Calculated properties

Q: What does PBEsol give for NbSc2SrO6 in P4/mmm (at 3 GPa)?
A: The lattice constant a is 3.884 Å, the lattice constant c is 7.997 Å, the density is 5.045 g/cm³, the mean distance to the nearest neighbour is 2.100 Å and the mean distance from the Nb site to its 12 nearest neighbours is 2.567 Å.

Q: What does PBEsol give for Ru2CeCaO6 in R32 (at 2 GPa)?
A: The lattice constant a is 5.600 Å, the lattice constant c is 12.43 Å, the density is 7.058 g/cm³, the mean distance to the nearest neighbour is 2.047 Å and the mean distance from the Ru site to its 6 nearest neighbours is 2.000 Å.

Q: What does PBEsol give for hexagonal La2O3 in P-3m1?
A: The lattice constant a is 3.910 Å, the lattice constant c is 6.044 Å, the density is 6.760 g/cm³, the mean distance to the nearest neighbour is 2.421 Å, the shortest distance from La to its first shell of neighbours is 2.351 Å and the longest distance from La to its first shell of neighbours is 2.701 Å.
When it is measured, a = 3.93, c = 6.12 Å (hexagonal La2O3 type, X-ray diffraction) and the density is 6500 kg/m³, or 6.5 g/cm³.

Q: What does PBE give for MnCr4B2As in I4/mcm?
A: The lattice constant a is 5.582 Å and the lattice constant c is 10.70 Å.